Task: estimate the r²SCAN+rVV10 result for the coherent interface of C54 TiSi2(001) with O-terminated α-quartz SiO2(0001) (surface cells 1:1, twist θ = 0.1°, ε(SiO₂) = -2.9% and -3.4%, a < b < c) (remark: not checked against measurements; an idealized interface; the partner is strained, as a thick film wouldn't be; the bare oxygen-rich face may have a lower form).
Answer: work of cleaving inside the TiSi2, leaving its interfacial layer attached 3.67 J/m²

Task: estimate the r2SCAN result for the coincidence interface of C54 TiSi2(001) with Ru(0001) (matched at 1:3 surface cells, rotated by 29.9°, Ru strained by 2% and 1.4%, with a the shortest axis and c the longest) (remark: not checked against measurements; an idealized interface).
Answer: work of cleaving inside the TiSi2, leaving its interfacial layer attached 3.43 J/m²